First-principles data

Within r²SCAN, LiAl2NbO6 (space group R3) is found to have an enthalpy of formation of -2.97 eV/atom.
ZrTiSb (space group P4/nmm) was studied in r2SCAN+D3(BJ)-ATM, where its V/N equals 20.3 Å³ per atom.
Within HISS, Cs3Rb2LiSb2 (space group R-3m) is found to have a theoretical energy band gap of 1.59 eV.
NaTaN2 (space group I-42d) was studied in GGA-PBEsol, where its frequency of the lowest Γ-point optical mode (negative values denote imaginary frequencies) equals 133.2 cm-1, its mean high-frequency relative permittivity equals 5.685, its lattice thermal conductivity (κxx + κyy + κzz)/3 at 300 K equals 7.755 W/(m·K), its κ_lat ⊥ c at 300 K equals 6.920 W/(m·K), its c-axis lattice thermal conductivity at 300 K equals 9.425 W/(m·K) and its isotropic average of the lattice thermal conductivity tensor at 300 K in the absence of isotopic disorder equals 7.761 W/(m·K).